DFT results

Formula; Space group; Method; Remark; Magnetization M [μB per atom]
TaBaPN4; I-4; r²SCAN; -; 0.00
TiRb2Te3; Cmcm; GGA-PBE; -; 0.00
UCrO6; P42/m; r2SCAN+U; -; 0.00
Rb4CrTe3; Cmcm; r²SCAN; -; 0.00
IrVO4; I41md; r²SCAN; -; 0.00
Pb2K2O3; I213; HSE; -; 0.00
Zn2Ba3Sb2Te2; R-3m; r2SCAN+rVV10; -; 0.00
Be2TaC2; I4/mmm; r²SCAN; -; 0.00
CsAl2Cl7; C2; r2SCAN+rVV10; -; 0.00
ZnPdTm; P-62m; GGA-PBE; 4f moments left out; 0.00
MnLi2S2; Ibam; GGA-PBE; -; 0.00
TiGeO4; Cmmm; r²SCAN; -; 0.00
V2FeB6; P6/mmm; GGA-PBE; -; 0.00
TlK2SbI6; R3; r²SCAN; -; 0.00
ZnSrAs2; Pnma; r²SCAN; -; 0.00
PdSrGe2As; I4mm; r²SCAN; -; 0.00
KHgBr3; P213; r²SCAN; -; 0.00
Au2Cu2Pd; I4/mmm; r²SCAN; -; 0.00
SnMn2Ba2As4; Pm; r²SCAN; -; 0.00
Pb5Li2Cs2; Amm2; r²SCAN; -; 0.00
NiInF6; C2; r2SCAN+U; -; 0.00
cerium disilicide; Cmcm; r²SCAN; -; 0.00
CsBiIn2O6; P63/m; r²SCAN; -; 0.00
praseodymium mononitride; P63mc; GGA-PBE; 4f moments left out; 0.00
Si2Te3; P-31m; r2SCAN+rVV10; -; 0.00
MgBi4Te7; P-3m1; r2SCAN+rVV10; -; 0.00
Cr3GeN; P-421m; r2SCAN+rVV10; -; 0.00
zircon-type ScPO4; I41/amd; r2SCAN+rVV10; -; 0.00
Zr2TiIn; P4/mmm; GGA-PBE; -; 0.00
FeVF8; P21; r2SCAN+U; -; 0.00
Fe2Co3RuSi2; P-4m2; r2SCAN+rVV10; -; 1.37
Mo3Sb; Pm-3n; r²SCAN; -; 0.00